DFT results

| crystal | space group | method | result |
|---|---|---|---|
| LaCa2SrS4 | P2/m | r2SCAN | EFG tensor eigenvalue Vzz for Sr -0.81 ×10²¹ V/m²; EFG asymmetry parameter η at the Sr site 0.02; absolute value of eQV_zz/h at the strontium nucleus 5.96 MHz; frequency of the uppermost Sr NQR line 0.994 MHz; EFG tensor eigenvalue Vzz for La -1.76 ×10²¹ V/m²; EFG asymmetry parameter η at the La site 0.27 |
| Ba3Pd4Al4 | Cmcm | r2SCAN | average Bader volume per Ba atom 28.7 Å3; average Bader volume per Pd atom 33.8 Å3; average Bader volume per Al atom 11.7 Å3 |